First-principles data

3C-SiC (F-43m, cubic), Au_Si defect, charge-neutral, N↑ − N↓ = 3 by HSE06 (partly with r2SCAN force constants) + T-matrix (remark: not checked against measurements; leaves out scattering by the defect's spin or reorientation; from a small supercell, whose images affect the defect strongly) -> phonon-scattering resonance frequency f_res 3.0 THz